Calculated properties

crystal	symmetry	functional	result
GdMgCu$_{4}$	F$\bar{4}$3m	r2SCAN	shear modulus 48 GPa; Young's modulus 124 GPa
Rh$_{2}$CuZn$_{3}$	Cmmm	r2SCAN+rVV10	density 9.98 g/cm³; energy above competing phases -2 meV/atom; cohesive energy 3.87 eV/atom; states at Fermi level 0.17 per eV per atom